Computed values

* FeScC2 (P6_3/mmc, No. 194): DFT-r2SCAN formation energy -0.27 eV/atom
* TiP3N6 (C2/c, No. 15): r2SCAN+rVV10 formation energy -0.68 eV/atom
* SrRuO(O2)2 (P4/mcc): DFT-r2SCAN formation energy -1.43 eV/atom
* Bi3Ni3Ti2 (Fddd, No. 70): r2SCAN+rVV10 formation energy -0.23 eV/atom
* Ga2MoB (P4/nmm, No. 129): DFT-r2SCAN net spin moment 0.00 μB/atom
* Al2MgSe4 (R-3m, No. 166): DFT-r2SCAN bulk elastic modulus 27 GPa
* Bi3In4Sb (I-42m, No. 121): r2SCAN+rVV10 D_calc 6.77 g/cm^3, energy relative to competing phases 2 meV per atom, cohesive energy of the solid 2.71 eV/atom, electronic density of states at the Fermi level N(E_F) 0.01 per eV per atom
* NaCaP (P4/nmm): DFT-r2SCAN D_calc 2.27 g/cm^3, energy relative to competing phases 36 meV per atom, cohesive energy of the solid 3.14 eV/atom
* ZrPd2CoO6 (P-1, No. 2): DFT-r2SCAN largest atomic magnetic moment 2.58 μ_B, magnetic polarization J 0.00 T, energetic preference for ferromagnetism over the lowest-lying alternative ordering -8 meV per magnetic atom
* Mn3Mo4Er2B6 (R-3m, No. 166): DFT-r2SCAN (remark: 4f moments left out) largest atomic magnetic moment 3.59 μ_B, magnetic polarization J 0.00 T, modulus of the electron spin polarization P(E_F) 0.00 %, energetic preference for ferromagnetism over the lowest-lying alternative ordering -45 meV per magnetic atom
* Ti2MnNiN4 (Pmm2, No. 25): DFT-r2SCAN formation energy -1.03 eV/atom
* AuCuAgNaS2 (Cc, No. 9): DFT-HSE06 average volume per atom 20.9 Å³ per atom
* La2Ge2VN5 (P21): DFT-r2SCAN average volume per atom 15.8 Å³ per atom
* TiGa2Sn2 (Fmmm): DFT-r2SCAN formation energy -0.16 eV/atom
* BiPtO4 (Pbcn): r2SCAN+rVV10 average volume per atom 13.2 Å³ per atom
* ZnY2As2Se (Pnma, No. 62): r2SCAN+rVV10 D_calc 5.83 g/cm^3, energy relative to competing phases 121 meV per atom, cohesive energy of the solid 4.57 eV/atom
* CrMgC (Pbcm, No. 57): DFT-r2SCAN formation energy 0.15 eV/atom
* ThWN3 (Pnma): DFT-r2SCAN average volume per atom 12.5 Å³ per atom
* Rh5As2 (Cmcm): r2SCAN+rVV10 formation energy -0.37 eV/atom
* Sn3CaSe4 (Pm-3m, No. 221): r2SCAN+rVV10 average volume per atom 26.6 Å³ per atom
* TiAl2Sr2O7 (P-42_1m, No. 113): DFT-r2SCAN D_calc 3.78 g/cm^3, energy relative to competing phases 52 meV per atom, cohesive energy of the solid 6.27 eV/atom
* MoCoNi2O6 (Pna2_1, No. 33): r2SCAN+U net spin moment 0.00 μB/atom
* In3TlS5 (P2_1/m, No. 11): DFT-HSE06 calculated min. direct gap 2.22 eV, calculated E_gap with SO coupling 2.19 eV
* NiCo (P-6m2, No. 187): DFT-r2SCAN D_calc 9.21 g/cm^3, energy relative to competing phases 36 meV per atom, cohesive energy of the solid 4.68 eV/atom, electronic density of states at the Fermi level N(E_F) 0.92 per eV per atom
* ZnRu2O5 (Imm2): DFT-r2SCAN largest atomic magnetic moment 0.93 μ_B, magnetic polarization J 0.00 T, modulus of the electron spin polarization P(E_F) 0.00 %, energetic preference for ferromagnetism over the lowest-lying alternative ordering -64 meV per magnetic atom
* W9Se13S17 (P1, No. 1): r2SCAN+rVV10 formation energy -0.59 eV/atom
* Ag4HfBa (Cmmm, No. 65): DFT-r2SCAN (remark: the magnetic order is undecided) largest atomic magnetic moment 0.31 μ_B, magnetic polarization J 0.05 T, modulus of the electron spin polarization P(E_F) 7 %, energetic preference for ferromagnetism over the lowest-lying alternative ordering 0.0 meV per magnetic atom
* Zr3Sc3Si2P4S24Cl (P1, No. 1): DFT-HSE06 calculated min. direct gap 2.53 eV
* BaVO(H2PO4)(PO4)·H2O (P2_1/c, No. 14): r2SCAN+U (remark: the magnetic order is undecided) largest atomic magnetic moment 0.72 μ_B, magnetic polarization J 0.06 T, energetic preference for ferromagnetism over the lowest-lying alternative ordering 0.0 meV per magnetic atom
* In4Mn3Zn2Bi2Te8 (C2, No. 5): DFT-HSE06 calculated bandgap 1.29 eV
* xifengite (Fe5Si3), (11-22) face: DFT-r2SCAN work function φ 4.61 eV
* Ga3Zr5Ac (Pbcm, No. 57): DFT-r2SCAN formation energy -0.46 eV/atom